First-principles data

r2SCAN+D3(BJ)-ATM predicts that Hf2SiGe3N8 (#12) has a cell volume per atom of 10.8 A^3/atom.
PBEsol gives ScNi2Si2 (I4/mmm) an elastic stiffness constant C33 of 257.8 GPa, an elastic stiffness constant C44 of 81.00 GPa, a ν_H of 0.314, an aggregate compressional wave velocity V_P of 6.767 km/s, a polycrystalline transverse sound velocity of 3.523 km/s and a θ_D from the mean sound velocity of 492.2 K.